Calculated properties

Q: What does r2SCAN give for Cl at a vacancy of Cu near Cu on Al's site in Al3Cu2 (P-3m1) (replacing one 2d Al atom)?
A: The distance from the Cl defect atom to the nearest Cu site of the perfect lattice is 0.93 Å.